formula & symmetry & functional & heat of formation [eV/atom] \\
\hline
CuAg$_2$PSe$_4$ & I$\bar{4}$, No. 82 & r2SCAN+D3(BJ) & -0.14 \\